Simulation summary

According to DFT (r2SCAN), Cu2 La1 in #191 has a Re(ε) at 633 nm of -12 and an imaginary part of the dielectric function at 633 nm of 6.7.